DFT results

m-ZrO₂ (1̄11) slab in vacuum (P21/c, 6 cation layers), bare, doped with 2 Al for Zr and 1 O vacancy per 44 Å² cell, dopants in the second cation layer by LDA on r2SCAN+rVV10 geometries (remark: the same calculation in r2SCAN+rVV10 missed its lab check; the doped film is only metastable with the dopants in the middle) -> segregation energy from the film's middle (negative if favorable) -0.526 eV per Al
m-HfO₂ (1̄11) slab in vacuum (P21/c, 6 cation layers), bare, doped with 2 Al for Hf and 1 O vacancy per 44 Å² cell, dopants in the outermost cation layer by r2SCAN+rVV10 (remark: this method missed its lab check) -> segregation energy from the film's middle (negative if favorable) -0.756 eV per Al